{"formula": "triclinic TlC₆OF₅", "sg": "P1̄", "xc": "r2SCAN+rVV10", "mean atoms-in-molecules (AIM) basin volume for Tl [Å3]": 31.3, "mean atoms-in-molecules (AIM) basin volume for C [Å3]": 7.7, "mean atoms-in-molecules (AIM) basin volume for O [Å3]": 14.1, "mean atoms-in-molecules (AIM) basin volume for F [Å3]": 14.6}
{"formula": "orthorhombic TlKCs₂As₂", "sg": "Ibam", "xc": "r2SCAN+rVV10", "mean atoms-in-molecules (AIM) basin volume for Cs [Å3]": 42.4, "mean atoms-in-molecules (AIM) basin volume for K [Å3]": 21.5, "mean atoms-in-molecules (AIM) basin volume for Tl [Å3]": 26.6, "mean atoms-in-molecules (AIM) basin volume for As [Å3]": 43.1}
{"formula": "tetragonal SnCu₂Pd₉", "sg": "P4/mmm", "xc": "DFT-r2SCAN", "mean atoms-in-molecules (AIM) basin volume for Pd [Å3]": 15.5, "mean atoms-in-molecules (AIM) basin volume for Cu [Å3]": 11.3, "mean atoms-in-molecules (AIM) basin volume for Sn [Å3]": 15.0}
{"formula": "Cu2TeS3", "sg": "Cc", "xc": "DFT-r2SCAN", "mean atoms-in-molecules (AIM) basin volume for Cu [Å3]": 13.7, "mean atoms-in-molecules (AIM) basin volume for Te [Å3]": 23.6, "mean atoms-in-molecules (AIM) basin volume for S [Å3]": 23.3}
{"formula": "tetragonal Ru₃Sc₂Y", "sg": "P4/mmm", "xc": "DFT-r2SCAN", "mean atoms-in-molecules (AIM) basin volume for Y [Å3]": 13.9, "mean atoms-in-molecules (AIM) basin volume for Sc [Å3]": 10.2, "mean atoms-in-molecules (AIM) basin volume for Ru [Å3]": 23.2}
{"formula": "tetragonal Cu₄CaAs₃", "sg": "P4/mmm", "xc": "DFT-r2SCAN", "mean atoms-in-molecules (AIM) basin volume for Ca [Å3]": 13.6, "mean atoms-in-molecules (AIM) basin volume for Cu [Å3]": 13.7, "mean atoms-in-molecules (AIM) basin volume for As [Å3]": 21.7}
{"formula": "monoclinic SnAlHf₂", "sg": "P2₁/m", "xc": "DFT-r2SCAN", "mean atoms-in-molecules (AIM) basin volume for Hf [Å3]": 17.5, "mean atoms-in-molecules (AIM) basin volume for Al [Å3]": 18.2, "mean atoms-in-molecules (AIM) basin volume for Sn [Å3]": 29.5}
{"formula": "hexagonal InPdTb", "sg": "P6̄2m", "xc": "DFT-r2SCAN", "mean atoms-in-molecules (AIM) basin volume for Tb [Å3]": 17.7, "mean atoms-in-molecules (AIM) basin volume for Pd [Å3]": 24.4, "mean atoms-in-molecules (AIM) basin volume for In [Å3]": 23.3}
{"formula": "orthorhombic Ga₂PdSr₃", "sg": "Pnma", "xc": "DFT-r2SCAN", "mean atoms-in-molecules (AIM) basin volume for Sr [Å3]": 23.7, "mean atoms-in-molecules (AIM) basin volume for Pd [Å3]": 31.4, "mean atoms-in-molecules (AIM) basin volume for Ga [Å3]": 41.3}
{"formula": "monoclinic potassium hydrogen disilicate", "sg": "C2/m", "xc": "DFT-r2SCAN", "mean atoms-in-molecules (AIM) basin volume for K [Å3]": 20.4, "mean atoms-in-molecules (AIM) basin volume for H [Å3]": 1.2, "mean atoms-in-molecules (AIM) basin volume for Si [Å3]": 2.8, "mean atoms-in-molecules (AIM) basin volume for O [Å3]": 18.5}
{"formula": "trigonal GeAs₄Se₇", "sg": "P3̄m1", "xc": "r2SCAN+rVV10", "mean atoms-in-molecules (AIM) basin volume for Ge [Å3]": 16.9, "mean atoms-in-molecules (AIM) basin volume for As [Å3]": 17.7, "mean atoms-in-molecules (AIM) basin volume for Se [Å3]": 26.7}
{"formula": "CuCrF5", "sg": "C2/c", "xc": "r2SCAN+U", "mean atoms-in-molecules (AIM) basin volume for Cu [Å3]": 9.0, "mean atoms-in-molecules (AIM) basin volume for Cr [Å3]": 7.5, "mean atoms-in-molecules (AIM) basin volume for F [Å3]": 13.6}
{"formula": "orthorhombic TaYb₂NaO₆", "sg": "Pmn2₁", "xc": "DFT-r2SCAN", "mean atoms-in-molecules (AIM) basin volume for Na [Å3]": 8.7, "mean atoms-in-molecules (AIM) basin volume for Yb [Å3]": 12.7, "mean atoms-in-molecules (AIM) basin volume for Ta [Å3]": 9.0, "mean atoms-in-molecules (AIM) basin volume for O [Å3]": 15.3}
{"formula": "tetragonal AuAgZrHf", "sg": "P4mm", "xc": "DFT-r2SCAN", "mean atoms-in-molecules (AIM) basin volume for Hf [Å3]": 17.5, "mean atoms-in-molecules (AIM) basin volume for Zr [Å3]": 17.2, "mean atoms-in-molecules (AIM) basin volume for Ag [Å3]": 20.0, "mean atoms-in-molecules (AIM) basin volume for Au [Å3]": 23.0}
{"formula": "Ti7Pd", "sg": "I4/mmm", "xc": "DFT-r2SCAN", "mean atoms-in-molecules (AIM) basin volume for Ti [Å3]": 15.5, "mean atoms-in-molecules (AIM) basin volume for Pd [Å3]": 26.6}
{"formula": "orthorhombic C₁₅H₁₁NS", "sg": "Cmc2₁", "xc": "r2SCAN+rVV10", "mean atoms-in-molecules (AIM) basin volume for C [Å3]": 11.1, "mean atoms-in-molecules (AIM) basin volume for H [Å3]": 6.4, "mean atoms-in-molecules (AIM) basin volume for N [Å3]": 11.4, "mean atoms-in-molecules (AIM) basin volume for S [Å3]": 25.3}
{"formula": "monoclinic ZnHgCsCl₅", "sg": "C2/c", "xc": "r2SCAN+rVV10", "mean atoms-in-molecules (AIM) basin volume for Cs [Å3]": 36.8, "mean atoms-in-molecules (AIM) basin volume for Hg [Å3]": 20.8, "mean atoms-in-molecules (AIM) basin volume for Zn [Å3]": 12.6, "mean atoms-in-molecules (AIM) basin volume for Cl [Å3]": 32.1}
{"formula": "C16H12N2O6Zn", "sg": "P-1", "xc": "r2SCAN+rVV10", "mean atoms-in-molecules (AIM) basin volume for N [Å3]": 13.4, "mean atoms-in-molecules (AIM) basin volume for H [Å3]": 4.8, "mean atoms-in-molecules (AIM) basin volume for Zn [Å3]": 10.0, "mean atoms-in-molecules (AIM) basin volume for C [Å3]": 10.1, "mean atoms-in-molecules (AIM) basin volume for O [Å3]": 17.5}
{"formula": "tetragonal Ga₄Zn₃AgY₂", "sg": "P4̄m2", "xc": "DFT-r2SCAN", "mean atoms-in-molecules (AIM) basin volume for Y [Å3]": 16.8, "mean atoms-in-molecules (AIM) basin volume for Ag [Å3]": 20.9, "mean atoms-in-molecules (AIM) basin volume for Zn [Å3]": 17.2, "mean atoms-in-molecules (AIM) basin volume for Ga [Å3]": 19.3}
{"formula": "trigonal In₂Zn₂MgBa", "sg": "P3̄m1", "xc": "DFT-r2SCAN", "mean atoms-in-molecules (AIM) basin volume for Ba [Å3]": 30.3, "mean atoms-in-molecules (AIM) basin volume for Mg [Å3]": 7.5, "mean atoms-in-molecules (AIM) basin volume for Zn [Å3]": 24.6, "mean atoms-in-molecules (AIM) basin volume for In [Å3]": 32.6}
{"formula": "orthorhombic BeLiNaF₄", "sg": "Pnma", "xc": "DFT-r2SCAN", "mean atoms-in-molecules (AIM) basin volume for Na [Å3]": 8.1, "mean atoms-in-molecules (AIM) basin volume for Li [Å3]": 3.0, "mean atoms-in-molecules (AIM) basin volume for Be [Å3]": 1.3, "mean atoms-in-molecules (AIM) basin volume for F [Å3]": 15.7}
{"formula": "LaPtSb", "sg": "P63mc", "xc": "r2SCAN+rVV10", "mean atoms-in-molecules (AIM) basin volume for La [Å3]": 21.8, "mean atoms-in-molecules (AIM) basin volume for Pt [Å3]": 26.8, "mean atoms-in-molecules (AIM) basin volume for Sb [Å3]": 26.7}
{"formula": "MgGe2Se3", "sg": "Immm", "xc": "DFT-r2SCAN", "mean atoms-in-molecules (AIM) basin volume for Mg [Å3]": 6.4, "mean atoms-in-molecules (AIM) basin volume for Ge [Å3]": 17.8, "mean atoms-in-molecules (AIM) basin volume for Se [Å3]": 29.7}
{"formula": "orthorhombic Fe₄CaSr₃O₁₂", "sg": "Amm2", "xc": "r2SCAN+U", "mean atoms-in-molecules (AIM) basin volume for Sr [Å3]": 14.9, "mean atoms-in-molecules (AIM) basin volume for Ca [Å3]": 11.8, "mean atoms-in-molecules (AIM) basin volume for Fe [Å3]": 6.6, "mean atoms-in-molecules (AIM) basin volume for O [Å3]": 11.8}
{"formula": "delta-SnAu", "sg": "P6₃/mmc", "xc": "DFT-r2SCAN", "mean atoms-in-molecules (AIM) basin volume for Au [Å3]": 23.7, "mean atoms-in-molecules (AIM) basin volume for Sn [Å3]": 22.3}
{"formula": "SrHCl", "sg": "P4/nmm", "xc": "DFT-r2SCAN", "mean atoms-in-molecules (AIM) basin volume for Sr [Å3]": 18.2, "mean atoms-in-molecules (AIM) basin volume for H [Å3]": 11.4, "mean atoms-in-molecules (AIM) basin volume for Cl [Å3]": 29.1}
{"formula": "Rb2AsH", "sg": "Cmcm", "xc": "r2SCAN+rVV10", "mean atoms-in-molecules (AIM) basin volume for Rb [Å3]": 32.9, "mean atoms-in-molecules (AIM) basin volume for As [Å3]": 52.7, "mean atoms-in-molecules (AIM) basin volume for H [Å3]": 11.6}
{"formula": "tetragonal PtRhNb₂", "sg": "I4/mmm", "xc": "DFT-r2SCAN", "mean atoms-in-molecules (AIM) basin volume for Nb [Å3]": 13.4, "mean atoms-in-molecules (AIM) basin volume for Rh [Å3]": 17.1, "mean atoms-in-molecules (AIM) basin volume for Pt [Å3]": 19.7}
{"formula": "tetragonal Pt₅Pd₂Mn", "sg": "I4/mmm", "xc": "DFT-r2SCAN", "mean atoms-in-molecules (AIM) basin volume for Mn [Å3]": 9.4, "mean atoms-in-molecules (AIM) basin volume for Pd [Å3]": 14.2, "mean atoms-in-molecules (AIM) basin volume for Pt [Å3]": 16.5}
{"formula": "tetragonal Zn₄Pt₃Ni", "sg": "I4/mmm", "xc": "DFT-r2SCAN", "mean atoms-in-molecules (AIM) basin volume for Ni [Å3]": 12.2, "mean atoms-in-molecules (AIM) basin volume for Pt [Å3]": 18.3, "mean atoms-in-molecules (AIM) basin volume for Zn [Å3]": 10.4}
{"formula": "monoclinic C₁₂H₁₉O₄P", "sg": "P2₁", "xc": "r2SCAN+rVV10", "mean atoms-in-molecules (AIM) basin volume for C [Å3]": 9.8, "mean atoms-in-molecules (AIM) basin volume for H [Å3]": 6.5, "mean atoms-in-molecules (AIM) basin volume for P [Å3]": 2.8, "mean atoms-in-molecules (AIM) basin volume for O [Å3]": 16.7}
{"formula": "tetragonal IrRhFe₆", "sg": "P4/mmm", "xc": "DFT-r2SCAN", "mean atoms-in-molecules (AIM) basin volume for Fe [Å3]": 10.9, "mean atoms-in-molecules (AIM) basin volume for Rh [Å3]": 16.8, "mean atoms-in-molecules (AIM) basin volume for Ir [Å3]": 19.0}